formula  case  functional  result
transition structure for formation of SiCl2(CH2CH3)2 and Zn(C2H5)Cl via gas-phase ligand exchange of SiCl3CH2CH3 with Zn(C2H5)2  singlet path  ωB97X-D3(BJ)  r(Zn–Cl) for the bond being formed 2.58 Å; Mayer bond index for the forming Zn-Cl bond 0.29
the product complex of the gas-phase ligand exchange RuCl2(CO)3 + Zn(C2H5)2 → Ru(C2H5)Cl(CO)3 + Zn(C2H5)Cl  singlet  ωB97X-D3(BJ)  zinc–chlorine distance for the bond that the reaction forms 2.31 Å; Mayer bond order for the zinc–chlorine bond established in the course of the reaction 0.54